Crystal; Case; Theory; Remark; Result
defect of charge +2 consisting of holes self-trapped as a peroxide in amorphous InGaZnO₄ obtained by cooling at 270 kelvin per picosecond; charge +2, as a peroxide ion, with O bonded to Ga at 1.95 Å, Ga at 2.33 Å, In at 2.51 Å, and O bonded to Zn at 1.95 Å, Zn at 2.04 Å; r2SCAN meta-GGA; "a learned potential made the glass; the holes would rather be in the valence band"; "O-O bond length 1.498 Å; highest harmonic wavenumber of the defect's atoms, with the host held 851 cm-1; mean Bader charge of that O -0.71 e"
methylated a-SiO₂ (SiOCH model) with 2.8 Si-CH₃ and 1.4 OH per nm²; "RuO4 adsorbed on a full inhibitor layer of bis(dimethylamino)dimethylsilane (bound by SiMe2(NMe2)2 + H* → SiC4H12N* + C2H7N; 0.7 per nm²), 1.45 nm² slab cell, gas phase at 10 Pa"; transition-state theory on HSE06-D3(BJ)//r2SCAN+rVV10; "not checked against measurements; one patch of a glass that a learned potential made; the slab may have a lower form; with estimated vibrations"; log10 of the equilibrium fractional coverage by the intact molecule, ignoring reactions (250 °C) -7.6